DFT results

| Formula | Symmetry | System | Theory | Remark | Total spin-up minus spin-down population of the C atoms [electrons] | Total spin-up minus spin-down population of the N atoms [electrons] | Total spin-up minus spin-down population of the O atoms [electrons] | Total spin-up minus spin-down population of the Si atoms [electrons] |
|---|---|---|---|---|---|---|---|---|
| 4H-SiC | P63mc | N on C's site next to interstitial O, 4H polytype, charge 0, spin 1/2, on the quasi-cubic site of C, about Cs symmetry | DD-PBE0 on HSE06 geometries | this charge is never the stable one | 0.27 | 0.06 | 0.01 | 0.67 |